[HSE06 ΔSCF on r2SCAN geometries] ceria (cerium(IV) oxide), scandium replacing cerium, charge -1, atom: O with 1 Sc at 2.33 Å and 3 Ce at 2.33 Å, 2.3 Å from the defect (remark: such values missed their lab check): EB(O 1s) − EB(O 1s, perfect crystal) = -0.34 eV
[r2SCAN+rVV10 on rev-vdW-DF2 geometries] bare tetragonal SrTiO3(001), SrO-ended, ordered monolayer of the thiol C10H5F17S (R-SH → RS* + H*, R = 1H,1H,2H,2H-perfluorodecyl, H* on a surface anion), surface density 2.2 molecules per nm², 2 in each cell (remark: not checked against measurements): SAM formation energy per molecule vs the unfunctionalized surface and gas-phase precursor (negative if exothermic) = -2.49 eV
[r2SCAN] Ga-Zn-O in the amorphous phase (Ga:Zn at. ratio 1:2), O atom (bonded to 2 Ga and 1 Zn; 3.96 Å from the defect) at interstitial H (charge -1; as a hydroxyl; nearest metals Ga at 2.4 Å, Ga at 2.5 Å, Zn at 2.8 Å, Ga at 2.8 Å and Zn at 3.3 Å) (remark: not checked against measurements; a learned potential made the glass; it may ionize in a larger cell; metals trap two of the electrons, and in HSE06 such forms are almost never as stable as charge +1; includes a lasting rearrangement of the glass; without the cell's charged background, about 0.2 eV higher per unit of positive charge; with the core hole its sign may differ): O 1s binding energy shift without final-state effects, relative to the O average in the defect-free film = 0.16 eV, initial-state chemical shift of the O 1s XPS binding energy from the same atom's defect-free value = -0.04 eV
[rev-vdW-DF2//r2SCAN+rVV10] bare amorphous InGaZnO4, reaction ZrCl4 → ZrCl3* + Cl* (dissociative adsorption), 1.16 nm² cell (remark: r2SCAN+rVV10 missed its lab check on barriers; one patch of a glass that a learned potential made): Ea (from the adsorbed state) = 0.42 eV, transition state energy ETS referenced to the non-interacting reactants = -2.81 eV, activation barrier for the reverse reaction = 0.09 eV
[RPBE//r2SCAN+rVV10] bare GaAs(110) facet, reaction N2H4 → NHNH2* + H* (dissociative adsorption), periodic surface cell, 1.35 nm² (remark: r2SCAN+rVV10 missed its lab check on barriers): activation barrier from the adsorbed state = 1.99 eV, relative energy of the transition state (zero = separated reactants) = 1.29 eV, activation energy of the reverse reaction = 0.93 eV
[r2SCAN] 3C-gallium monophosphide, cadmium replacing gallium adjacent to sulfur replacing phosphorus, charge 0, atom: Cd with 3 P at 2.48 Å and 1 S at 2.61 Å, part of the defect: ground-state Bader charge of Cd = 0.63 e
[HSE06] near-interfacial Cl_i defect in an a-HfO₂/a-InGaZn₄O₇ stack, 3.2 Å into the amorphous InGaZn4O7 from interface 2, bonded to 3 Hf + 1 In + 1 Zn at charge +3, bonded to 2 Zn at charge -1 (remark: one site in one model; shallow levels aren't counted; includes a wider rearrangement of the stack; its depth differs with its charge): q(EF = E_VBM), a-InGaZn₄O₇ = 3 e, most stable charge state when EF lies at the CBM of a-InGaZn₄O₇ = -1 e
[r2SCAN] C-type scandium(III) oxide, fluorine replacing oxygen adjacent to fluorine replacing oxygen, lowest-energy configuration for each charge state (remark: the pair may not be bound; not checked against measurements): transition level ε(2+/0) measured from the VBM = 4.23 eV, pressure coefficient of ε(+2/0) − EV = 6 meV/GPa, pressure coefficient of the depth of the (+2/0) charge transition level below the conduction band edge = 2 meV/GPa
[DD-PBE0 on HSE06 geometries] monoclinic HfO2 (P21/c), N on O's site next to Ti on Hf's site, charge 0, spin 1/2, on the O site with 3 Hf at a mean 2.08 Å, about C1 symmetry, nucleus: Ti with 6 O at 1.87 to 2.29 Å and 1 N at 1.95 Å, part of the defect, 1.95 Å from the atom with the most spin (remark: transition-metal guests' couplings missed their lab check; this charge is never the stable one): A_iso(⁴⁷Ti) = 4.29 MHz, axial component of the ⁴⁷Ti hyperfine tensor, (A∥ − a_iso)/2 = -0.39 MHz
[HSE06] C (Fd-3m), Be on C's site next to N on C's site, charge +1, spin 1, about C3v symmetry, nucleus: C with 3 C at 1.49 to 1.51 Å and 1 Be at 1.71 Å, with the most spin, mean of 3 alike: ¹³C hyperfine A-tensor eigenvalue closest to zero = 10.3 MHz, ¹³C hyperfine principal value A2 (intermediate in magnitude) = 11.7 MHz, largest-magnitude principal component of the carbon-13 HFC tensor = 61.4 MHz, core spin-polarisation contribution to the ¹³C Fermi contact term = -19.4 MHz
[optB88-vdW//rev-vdW-DF2] N2O adsorbed on Ru(0001) precovered with 2.9 tmm per nm², 1.02 nm² cell, tmm: trimethylenemethane (remark: the same calculation in rev-vdW-DF2 missed its lab check on clean surfaces): surface binding energy of the adsorbate, Eb (negative if bound) = -1.05 eV
[rev-vdW-DF2] the reaction Cu(iPr-amd)* + H* → Cu* + HiPr-amd* on Al/Cu-terminated θ-CuAl2(101), HiPr-amd: N,N'-diisopropylacetamidine, iPr-amd: N,N'-diisopropylacetamidinate (remark: this method missed its lab check): activation energy relative to the separately adsorbed reactants = 1.39 eV
[r2SCAN+rVV10 on rescaled rev-vdW-DF2 geometries] Nb in place of one Si atom 4.2 Å below the Si-terminated MnP-type RhSi(011) surface, axes b < a < c (remark: the same calculation in rev-vdW-DF2 missed its lab check on pure metals; a whole plane shifted sideways, so it may depend on the slab's size): substitution energy of Nb for Si relative to bulk Nb and bulk Si = 2.30 eV
[PBE0-D3(BJ)//ωB97X-D3(BJ)] gas-phase electron-impact dissociative ionization of Fe(CO)₃·py to neutral Fe(CO)₃ + pyridine⁺, with 2 electrons outgoing, py: pyridine (remark: not checked against measurements): Eth (thermochemical, 0 K) = 10.32 eV
[r2SCAN molecular dynamics] MoS2, recoiling S atom, 2H polytype, bonded to 3 Mo, 150-atom cell at 0 K, at r2SCAN+rVV10's lattice, kicked along [0.7 0.3 -1 0.48], 31° from pointing at a bonded neighbour, on a line that passes 0.8 Å from the S atom 4.4 Å ahead, one trajectory after a recoil of 51.4 eV: PKA kinetic energy at t = 442.21 fs = 0.05 eV, PKA kinetic energy at t = 665.53 fs = 0.09 eV, PKA kinetic energy at t = 992.02 fs = 0.04 eV
[r2SCAN molecular dynamics] clean Si(100)-p(2×2) asymmetric-dimer surface after addition of 10.2 Cl/nm², one impact of a neutral 5 eV H atom, vertical incidence, aimed 0.1 Å from the highest Si, line passing 1.85 Å from an Cl at z = +1.0 Å and 0.10 Å from an Si at z = 0 (z up from the top), slab 0 K (remark: not checked against measurements; one trajectory, not a mean): final number of broken substrate bonds = 0.00
[r2SCAN+rVV10] wurtzite AlN with Li on 12.5% of the cation sites and Hf on 25% of the cation sites, stress-free, one quasi-random Al30Hf12Li6N48 cell, uniform polarization reversal through the layered hexagonal structure (remark: not checked against measurements): polarization reversal barrier = 40.6 meV per formula unit, energy of the polarization-reversed state with respect to the starting state, for a fixed dopant arrangement = 1.2 meV per formula unit, Psp (half the switching charge along c) = 101.3 μC/cm²
[LC-ωPBE-D3(BJ)/SMD//B3LYP-D4] aqueous-phase reaction between H₂O and Zn(OH)(TeH)(H₂O)₂ forming Zn(OH)₂(H₂O)₂ and TeH₂, pure water as a continuum only, non-dissociated solutes at 1 mol/L (remark: checked against only a few measurements): Gibbs free energy change for the reaction at 25 °C = 72.6 kJ/mol
[LAK on r2SCAN geometries] amorphous In-Ga-Zn oxide (In:Ga:Zn = 1:3:2), O atom (bonded to 2 Ga and 1 Zn; 2.24 Å from the defect) at interstitial H (charge -1; as a hydroxyl; nearest metals Ga at 2.4 Å, Ga at 2.7 Å, Ga at 2.7 Å, In at 2.7 Å and In at 2.8 Å) (remark: such values missed their lab check; a learned potential made the glass; metals trap two of the electrons, and in HSE06 such forms are almost never as stable as charge +1): ¹⁷O NMR quadrupolar coupling parameter C_Q = 4.06 MHz
[r2SCAN+rVV10//rev-vdW-DF2] Mo(CH2CHCH2)Cp(CO)2 adsorbed on Mo(110) precovered with 9.1 NH per nm², cell cross-section 1.75 nm^2 (remark: the same calculation in rev-vdW-DF2 missed its lab check on clean surfaces; it may split as it lands; the layer has a lower arrangement that the search missed): weakening of adsorption relative to the clean surface (positive if weaker) = 2.16 eV
[r2SCAN+rVV10] ZrCp(NMe2)3 adsorbed on bare β-Si3N4(0001), molecular adsorption, coverage 0.67 nm⁻² (remark: partly dissociated, with a bond stretched by over 18%; the surface is metastable, as it has a lower form): E_def(surface) = 3.00 eV, adsorbate contribution to the deformation energy = 6.00 eV, adsorbate-surface interaction energy E_int at the adsorbed geometry = -16.68 eV, nonlocal dispersion contribution to the adsorption energy = -1.11 eV
[DD-PBE0 on HSE06 geometries] wurtzite aluminium nitride, carbon replacing nitrogen adjacent to titanium replacing aluminum, charge -1, spin 1/2, about Cs symmetry, nucleus: Al with 4 N at 1.85 to 1.90 Å, 3.14 Å from the atom with the most spin, mean of 2 alike (remark: the isotropic part lacks core polarization): isotropic component of the aluminum-27 hyperfine interaction = 8.86 MHz, axial part b of the aluminum-27 hyperfine interaction (A∥ = A_iso + 2b) = 0.76 MHz
[r2SCAN+rVV10] SiHCl₃ adsorption complex on clean Pd(111), molecular adsorption, coverage 0.95 nm⁻² (remark: at best metastable, as a reacted form is lower in r2SCAN+rVV10): net atoms-in-molecules (Bader) charge on the adsorbate = 0.03 e, adsorption-induced work function change = -0.89 eV
[LDA on r2SCAN+rVV10 geometries] ferroelectric o-phase (Pca21) ZrO₂ (111) layer between two grounded Co (0001) contacts, 6 cation layers thick, hcp Co strained to match the film, abrupt interfaces, single domain, polarization relative to cubic fluorite (remark: the same calculation in HSE06 missed its lab check; an electrode reconstructed): conduction-band offset from the electrode Fermi level (P away from the interface) = 1.19 eV, conduction-band offset from the electrode Fermi level (P toward the interface) = 1.20 eV, hole Schottky barrier height with polarization pointing away from the interface = 2.58 eV, hole injection barrier at the electrode to which the polarization points = 2.56 eV